AuAl5Si4 (I4/mmm) / DFT-r2SCAN / density: 4.69 g/cm³ / energy above competing phases: 360 meV/atom / cohesive energy: 3.79 eV/atom / states at Fermi level: 0.35 per eV per atom
Ti4Ta (P-1) / DFT-r2SCAN / density: 6.99 g/cm³ / energy above competing phases: 97 meV/atom / cohesive energy: 5.24 eV/atom / states at Fermi level: 1.26 per eV per atom